DFT results

[PBEsol] mercury sulfide (space group C2): electron band mass = 0.74 m₀; vs experiment: HgS (sphalerite, F-43m): electron mass 0.045 m_e
[HISS] Cs2BaSn2S4 (space group C2/m): electron band mass = 0.41 m₀
[HISS+SOC] ScNbO4 (space group C2/m): electron band mass = 0.98 m₀
[PBEsol] dicalcium manganate (space group Pbam): electron band mass = 1.23 m₀
[PBEsol] NaYTl2Cl6 (space group R-3): electron band mass = 0.65 m₀
[r2SCAN+rVV10] NbSe2IBr (space group P-1), two-dimensional (2D) nanosheet, layer count 1: electron band mass = 0.84 m₀
[mBEEF] YHOSe (space group P2_1/m): electron band mass = 1.64 m₀
[PBEsol] Cs3Au2I (space group C2/c): electron band mass = 0.85 m₀
[HSE06] Al4GaN3As2 (space group P1): electron band mass = 0.30 m₀
[HSE06] Ag2HgSnS3Te (space group Cm): electron band mass = 0.11 m₀
[r2SCAN+D4] Ga2TeSe4 (space group C2/m): electron band mass = 0.38 m₀
[r2SCAN+D3(BJ)] Ga2SnI6 (space group R3) (remark: doubtful): electron band mass = 0.88 m₀
[r2SCAN] Ti3SnO8 (space group Immm): electron band mass = 0.93 m₀
[r2SCAN+D3(BJ)] SbSeCl (space group R-3m), two-dimensional (2D) nanosheet, 2-layer-thick film: electron band mass = 0.19 m₀
[HSE06] CaB2F8 (space group C2/m): electron band mass = 0.78 m₀
[r2SCAN] Ba2Ca2SbBiS (space group I4mm): electron band mass = 0.24 m₀
[r2SCAN] BaSrCa4P4 (space group C2/m) (remark: doubtful): electron band mass = 0.66 m₀
[r2SCAN+D3(BJ)] ordered InSe0.875S0.125 (space group R3m): electron band mass = 0.12 m₀
[r2SCAN] ZrTi3Pd4In2Sb2 (space group C2) (remark: doubtful): electron band mass = 1.13 m₀
[GLLB-SC] SnZnSSe (space group P3m1): electron band mass = 0.59 m₀
[r2SCAN+SOC] Rb2LiRhBr6 (space group P-3m1): electron band mass = 1.18 m₀
[LDA] Rb2LiRhH6 (space group P-3m1): electron band mass = 0.96 m₀
[LDA] AuAlClBr3 (space group P1): electron band mass = 0.44 m₀
[LDA] In3Ga3Se4Te2 (space group Cm), two-dimensional (2D) nanosheet, 2-layer-thick film: electron band mass = 0.13 m₀
[HSE06] MgZnS2 (space group Cm): electron band mass = 0.23 m₀
[HISS] K2MgH3F (space group Immm): electron band mass = 0.53 m₀
[optPBE-vdW] K2CaSn2S4 (space group C2/m): electron band mass = 0.47 m₀
[HISS] InGaB2As4 (space group P1) (remark: doubtful): electron band mass = 0.22 m₀
[mBEEF] Al2BP2As (space group I-4m2): electron band mass = 0.37 m₀
[LDA] K2SCl4Br2 (space group I4/m): electron band mass = 0.57 m₀
[AM05] Cs2GeCl4Br2 (space group I4/mmm): electron band mass = 0.61 m₀
[mTASK] Bi2In2GaSbSe9 (space group Cm): electron band mass = 0.31 m₀